First-principles data

Q: What does r2SCAN+rVV10 give for a full inhibitor layer of aniline (bound by aniline + OH* → C6H6N* + H2O) on amorphous HfO2 with 6.7 OH per nm² (1.19 nm² cell, 4.2 molecules per nm²) (remark: one patch of a glass that a learned potential made; the full layer is unfavourable at 200 °C and 100 Pa)?
A: The mean d(N-Hf) of the bonds to the surface is 2.26 angstrom, the mean qB of the largest adsorbed fragment of each molecule is -0.65 e and the shift in the slab cell's dipole moment on inhibitor coverage, relative to the uninhibited surface (positive end towards vacuum counted as positive) is -0.26 e Å.